First-principles data

| compound | symmetry | case | theory | remark | result |
|---|---|---|---|---|---|
| CuAg5Sn2 | No. 6 | -1% axial strain in the [001] direction | PBEsol | - | density of states within about 0.2 eV of the Fermi energy 0.263 states/eV per atom |
| LaIn2 | No. 65 | - | GAM | doubtful: it relaxed to a cell whose proportions differ from the given one's by over 8% | density of states within about 0.4 eV of the Fermi energy 0.873 states/eV per atom |
| VSe | Cmcm | +3% uniaxial strain along [010], other dimensions held | PBEsol | - | ⟨dNN⟩ 2.584 Å; shortest V nearest-neighbour distance 2.584 Å; distance from vanadium to the furthest atom in its first coordination sphere 2.591 Å |
| SrGaAlS4 | No. 125 | - | PBEsol | - | Debye temperature from elastic constants 315.6 K |
| lithium rhodate(IV) (Li2RhO3) | No. 71 | - | PBEsol | - | density of states within about 0.2 eV of the Fermi energy 0.481 states/eV per atom |
| Ni2CuAl | P2/m | - | LDA | doubtful | average Fermi velocity 3.227 10⁵ m/s |
| Zn3Sn3Se4Te2 | C2/m | - | PBEsol | - | density of states within about 0.4 eV of the Fermi energy 0.249 states/eV per atom |
| In2Ga4Te3S3 | No. 8 | strained +6.75% in shear between [010] and [001] | SCAN | - | calculated energy band gap 1.38 eV |
| Sr2TaNbN2O4 | P4cc | at 7.5 GPa | DD-RSH-CAM | - | calculated min. direct gap 3.193 eV |
| LuRuZn4 | F-43m | - | rMS-RPBEl | - | density of states within about 0.2 eV of the Fermi energy 0.593 states/eV per atom |
| AgAlTiO4 | No. 82 | - | MACE-MPA-0 (machine-learned potential) | - | isotropic shear modulus μ (Hill approximation) 16.33 GPa; E_Hill 43.10 GPa; second-order elastic constant C11 67.72 GPa; second-order elastic constant C12 18.69 GPa; second-order elastic constant C13 31.51 GPa; second-order elastic constant C33 59.84 GPa |
| Mg3SnSi2O8 | No. 12 | (100) biaxial strain, ε = -2% | PBEsol | - | effective mass of electrons 2.06 m_0 |
| MoAu5 | No. 10 | - | HISS | - | calculated energy band gap 0.00 eV |
| SrCaCu2As2 | No. 164 | uniaxial strain ∥ [0001]: +1.5%, transverse dimensions constant | PBEsol | - | density of states within about 0.2 eV of the Fermi energy 0.135 states/eV per atom; E(ε) − E(0) 0.828 meV per atom; applied uniaxial stress (σ > 0 for tension) 1.252 GPa |
| C8H9NSe | No. 2 | - | r2SCAN+D3(BJ) | - | effective mass of electrons 1.55 m_0 |
| MnFe3Co2Pd2 | No. 38 | under an applied pressure of 15 GPa | SOGGA11 | doubtful | density of states within about 0.2 eV of the Fermi energy 1.111 states/eV per atom; spin polarization P close to the Fermi level 1.28 %; maximum atom-resolved spin moment 2.291 Bohr magnetons |
| SrMg2Au2In2 | No. 166 | - | HSE06 | - | density of states within about 0.2 eV of the Fermi energy 0.337 states/eV per atom |
| NbRuFeIn | No. 216 | - | r2SCAN | - | bulk modulus B0 217 GPa |
| tantalum phosphide (TaP) | No. 63 | (001) biaxial strain, ε = -2% | SevenNet-0 (machine-learned potential) | doubtful: it relaxed to a cell whose proportions differ from the given one's by over 8% | E(ε) − E(0) 6.220 meV per atom; mean in-plane normal stress in the tension-positive convention -3.322 GPa |
| W2MoCo2Ni7 | No. 12 | (010) biaxial strain, ε = -3% | CHGNet 0.3.0 (machine-learned potential) | - | E(ε) − E(0) 19.98 meV per atom; mean in-plane normal stress in the tension-positive convention -9.386 GPa |
| Cd3Hg2Se4Te | No. 44 | - | SevenNet-l3i5+D3(BJ) (machine-learned potential) | - | isotropic shear modulus μ (Hill approximation) 10.98 GPa; E_Hill 30.49 GPa; Hill-averaged Poisson ratio 0.388; polycrystalline longitudinal sound velocity 3.039 km/s; vt (polycrystal) 1.299 km/s; Debye temperature from elastic constants 140.4 K |
| Pd6BiAs | R-3m | - | PBEsol | - | calculated energy band gap 0.00 eV |
| La2Ir3PdSi4 | No. 115 | - | SevenNet-0 (machine-learned potential) | - | E_f -1.02 eV per atom |
| HgZn4S3Se2 | Imm2 | - | PBEsol | - | harmonic mean of the directional hole effective masses 0.259 m_0 |
| Fe7Co5PtNi | No. 99 | under an applied pressure of 20 GPa | revTPSS | - | magnetization M 2.09 Bohr magnetons per atom |
| LaCu2Ga2 | P4/nmm | on the lattice of LaRh2Ga2 | HSE06 | - | calculated energy band gap 0.00 eV |
| W2CrTe4Se2 | No. 156 | magnetic ordering: ferromagnetic | BEEF-vdW | doubtful: it includes the strain energy of another functional's geometry | E_f -0.12 eV per atom |
| LaPdPb2 | No. 63 | - | r2SCAN+SOC | - | density of states within about 0.2 eV of the Fermi energy 0.408 states/eV per atom |
| Ag3AlS4 | No. 121 | at the lattice parameters of Cu3AlS4 | HSE06 | - | calculated energy band gap 0.00 eV |
| Al2SSe2 | No. 109 | uniaxial strain ∥ [110]: -3.6%, transverse dimensions constant | MGGAC | - | calculated min. direct gap 3.579 eV |
| beta-Y2NCl3 | - | +2.4% axial strain in the [010] direction | r2SCAN | - | harmonic mean of the directional hole effective masses 2.620 m_0; E(ε) − E(0) 3.374 meV per atom; applied uniaxial stress (σ > 0 for tension) 2.021 GPa |
| MnAu2Ga | Fm-3m | on the lattice of MnRh2Ga | r2SCAN | - | maximum atom-resolved spin moment 3.800 Bohr magnetons; Hill-averaged Poisson ratio 0.438 |